First-principles data

Q: What does HSE06 give for the (010) monoclinic TaNi4Ga surface (C2/m) (15.5 Å thick layer) (remark: doubtful: it includes the strain energy of another functional's geometry)?
A: The surface energy is 2.37 J/m2.